According to MACE-MPA-0 (machine-learned potential), ScBiRu2O6 in C2/m has a bulk modulus B0 of 171 GPa.

At the PET-OMat-S (machine-learned potential) level, MnLi2SiTe4 in I-42m (on the lattice of MgLi2SiTe4) shows a bulk modulus B0 of 25 GPa.

According to PBEsol, IrRhPt4Al8 in P2/m has a bulk modulus B0 of 178 GPa.

At the PET-OMat-S (machine-learned potential) level, CsIn4I5 in R-3m shows a bulk modulus B0 of 12 GPa.

According to PBEsol, TiMnRh2 in P4/mmm (remark: not the ground state) has a bulk modulus B0 of 197 GPa.

According to PBEsol, Sc2Pt2Al in Immm (in the unit cell of Sc2Co2Al) has a bulk modulus B0 of 256 GPa.

At the r2SCAN level, Sr2SnTe3 in P-3m1 shows a bulk modulus B0 of 37 GPa.

At the PET-OMAD-S (machine-learned potential) level, V4GaB in P4/mcc shows a bulk modulus B0 of 188 GPa.

According to SevenNet-0 (machine-learned potential), Cs2NaNbOH5 in I4mm has a bulk modulus B0 of 12 GPa.

At the vdW-DF-cx level, CaSnS2 in P4/nmm (initial space group: Pmn21) shows a bulk modulus B0 of 58 GPa.

According to r2SCAN+D3(BJ), ZrSn2Te6 in P-3m1 has a bulk modulus B0 of 27 GPa.

According to MACE-MPA-0 (machine-learned potential), UAsSe in P4/nmm has a bulk modulus B0 of 82 GPa. As measured, UAsSe (P4/nmm) has a bulk modulus of 99 GPa.